intermetallic SrCa2Zn4 in Immm, No. 71 / r²SCAN / C44 12.0 GPa / C55 17.6 GPa / C66 22.6 GPa
intermetallic Ag2Al in P21/m, No. 11 / r²SCAN / density of states at the Fermi level 0.25 per eV per atom
rhenium technetium selenide (ReTc2Se4) in P1, No. 1 / r²SCAN / N(E_F) with SOC 0.24 per eV per atom
C13H20BrNO4 in P-1, No. 2 / r2SCAN+rVV10 / electron effective mass along a direction 11° from [001] 3.7 m_0 / effective electron mass at 22° to the [1−10] direction 9.9 m_0 / effective electron mass at 15° to the a* axis 29 m_0